Computed values

[r2SCAN+rVV10//rev-vdW-DF2] the reaction SiH2I2* → SiH2I* + I* on Ru/Si-terminated CsCl-type RuSi(110) precovered with 5.1 I per nm², 0.97 nm² cell (remark: not checked against measurements): reaction energy with each species adsorbed separately = -0.35 eV
[r2SCAN+rVV10//rev-vdW-DF2] reaction Hdmap* → dmap* + H* on Al/Cu-terminated θ-CuAl2(101), Hdmap: 1-dimethylamino-2-propanol, dmap: 1-dimethylamino-2-propoxide (remark: not checked against measurements): reaction energy with each species adsorbed separately = -1.03 eV
[rev-vdW-DF2] surface decomposition of SiHI* to SiH* + I* on the Si termination of Mo₅Si₃(110) (remark: not checked against measurements): reaction energy with each species adsorbed separately = -0.65 eV
[r2SCAN+rVV10//rev-vdW-DF2] the reaction PFO* → PO* + F* on Co(0001) (remark: not checked against measurements): reaction energy with each species adsorbed separately = -0.16 eV
[r2SCAN+rVV10] bond-switch-generated a-SiO₂ of normal density, reaction Si-O + HBr → Si-Br + H-O of one molecule with one Si-O bond, at one 1.63 Å bond picked for a low product, with the attacked Si bonded to 4 O, and the leaving O to 2 Si at an angle of 133° to the bond (remark: this method missed its lab check on reaction energies; the glass is a bond-switching model): reaction energy ΔE referenced to the isolated molecule and the bare glass, negative if favorable = -0.12 eV
[r2SCAN+rVV10//rev-vdW-DF2] N₂H₄(ads) → NH₂NH(ads) + H(ads) on Ru(0001) at a Cl precoverage of 5.9 nm⁻², 1.02 nm² cell (remark: not checked against measurements): reaction energy with each species adsorbed separately = 0.00 eV
[rev-vdW-DF2//r2SCAN+rVV10] otherwise H-capped (112̄0) surface of the 4H polytype of SiC, reaction SiH2Cl* + H* → SiH2* + HCl(g) (elimination from an adsorbed fragment; the group's Cl leaves with the other site's H) at two bonded surface atoms (Si-SiH2Cl and C-H), 1.07 nm² cell (remark: not checked against measurements; the reference surface relaxed to a lower form): reaction energy ΔE with the products at infinite separation = 2.95 eV, ΔEr to the adsorbed state, before desorption = 2.75 eV, desorption energy of the gaseous byproduct = 0.20 eV
[r2SCAN+rVV10//rev-vdW-DF2] surface step Rh(COD)* + O* → Rh(cyclo[CH₂CH₂CHCHCH₂CHCHCH])* + OH* on Rh(100), cod: 1,5-cyclooctadiene (remark: this method puts whole depositions too far uphill): reaction energy with each species adsorbed separately = -0.12 eV
[RPBE//rev-vdW-DF2] CH₃Br* dissociation to CH₃* and Br* on the Mo/N termination of β-Mo₂N(001) (remark: not checked against measurements): reaction energy with each species adsorbed separately = -1.60 eV
[HSE06-D3(BJ)//r2SCAN+rVV10 with a ωB97M-V cluster correction] (2×1)-reconstructed Ge(100) carrying one F on every dimer atom, etch step (*Ge)2GeF2 + F(g) → (*Ge)GeF3 + *Ge• (F• breaking the Ge-Ge back bond; once the site has reacted with 1 F2), 1.28 nm² cell (remark: not checked against measurements; its electronic state is in doubt): energy of reaction, separated reactants to product = -2.97 eV
[PBE0-D3(BJ) on r2SCAN+rVV10 geometries] silicon-rich hydrogenated amorphous silicon nitride (SiN:H) with 13% H (modelled as Si52N56H16), reaction Si-H + HCl → Si-Cl + H2 of one molecule with one Si-H bond, at one 1.49 Å bond picked as typical, with the attacked Si bonded to 1 H, 1 N and 2 Si, and the leaving H to 1 Si (remark: the same calculation in r2SCAN+rVV10 missed its lab check on reaction energies; the glass is a bond-switching model): reaction energy ΔE (from the isolated molecule and bare glass, byproduct released as gas, negative if favorable) = -0.27 eV
[RPBE//r2SCAN+rVV10] bare monoclinic ZrO₂(001) slab, etch step HCl(g) → Cl (on 2 Zr) + H (on 1 O), with the surface's O-Zr formed (HCl splitting its H-Cl bond, starting over Zr and O), 1.07 nm² cell (remark: not checked against measurements; the surface is metastable, as it has a lower form): relative energy of the product (separated reactants = 0) = -0.80 eV
[RPBE//rev-vdW-DF2] the reaction MoCl5* + SiCl3* → MoCl4* + SiCl4* on Mo/Si-terminated tetragonal MoSi2(110) (remark: this method puts whole depositions too far uphill): reaction energy with each species adsorbed separately = -0.02 eV
[r2SCAN+rVV10] hydroxylated monoclinic-phase HfO₂(1̄11) at 2.3 terminal plus 2.3 bridging OH per nm², reaction O-H* + GeBr4 → O-GeBr3* + HBr (first ligand exchange), 1.31 nm² cell (remark: not checked against measurements): energy of the separated products relative to the separated reactants for the best site identified = -0.62 eV
[HSE06-D3(BJ)//r2SCAN+rVV10] LaF3(0001), ligand transfer F* + Al(CH3)3 → CH3* + AlF(CH3)2, which hands CH3 to a top La atom (originally bonded to 9 F; already with 2 CH3 in place of as many F), 1.33 nm² cell (remark: not checked against measurements; the ligand ends on another atom): ΔE_rxn (separated reactants → separated products) = 0.83 eV, desorption energy of the product molecule = 1.22 eV
[r2SCAN on r2SCAN+rVV10 geometries] amorphous-phase LaAlO₃, reaction La-O + HBr → La-Br + H-O of one molecule with one La-O bond, mean over 3 typical bonds (remark: the same calculation in r2SCAN+rVV10 missed its lab check on reaction energies; a learned potential made the glass; the search is unsure in glasses with a metal; at some sites the attacked bond doesn't fully break; at some sites it includes a lasting rearrangement of the glass): reaction energy ΔE referenced to the isolated molecule and the bare glass, negative if favorable = 0.91 eV